First-principles data

Pt4Hf (space group I4/m, No. 87), constrained to the VPt4 lattice by r2SCAN → average nearest-neighbor distance 2.739 Å, average nearest-neighbor distance at the 12-coordinate Hf site 2.758 Å